Simulation summary

Q: What does hybrid DFT (HSE06) give for a defect pair of Cl on the O site and La on the Zr site (Cl(O)–La(Zr)) in baddeleyite (ZrO2) (charge +1, spin 1/2, on the O site with 3 Zr at a mean 2.09 Å, about C1 symmetry, nucleus: Zr with 6 O at 2.03 to 2.32 Å and 1 Cl at 2.49 Å, 2.32 Å from the atom with the most spin) (remark: this charge is never the stable one; the isotropic part is numerically unsure by about 3 MHz; the isotropic part lacks core polarization)?
A: The principal ⁹¹Zr hyperfine value (smallest in size) is 6.98 MHz, the principal ⁹¹Zr hyperfine value (middle in size) is 7.77 MHz and the principal ⁹¹Zr hyperfine value (largest in size) is 8.25 MHz.

Task: estimate the hybrid DFT (HSE06) result for La on Hf's site next to W on Hf's site in HfZrO4 (Pc) (polar orthorhombic phase, Hf and Zr in alternate (001) planes, charge -2, spin 3/2, about C1 symmetry, nucleus: Zr with 7 O at 2.08 to 2.22 Å, 3.43 Å from the atom with the most spin) (remark: hardly checked against measurements for such a metal; the isotropic part is numerically unsure by about 3 MHz; the isotropic part lacks core polarization).
Answer: principal ⁹¹Zr hyperfine value (smallest in size) -5.97 MHz, principal ⁹¹Zr hyperfine value (middle in size) -6.65 MHz and principal ⁹¹Zr hyperfine value (largest in size) -7.37 MHz

Task: estimate the hybrid DFT (HSE06) result for a defect pair of La on the Zr site and N on the O site (La(Zr)–N(O)) in zircon (ZrSiO4) (charge +1, spin 1/2, about C1 symmetry, nucleus: Zr with 7 O at 2.04 to 2.50 Å and 1 N at 2.26 Å, 2.26 Å from the atom with the most spin) (remark: a lower, rearranged state exists; the isotropic part is numerically unsure by about 3 MHz; the isotropic part lacks core polarization).
Answer: principal ⁹¹Zr hyperfine value (smallest in size) 4.43 MHz, principal ⁹¹Zr hyperfine value (middle in size) 11.6 MHz and principal ⁹¹Zr hyperfine value (largest in size) 12.4 MHz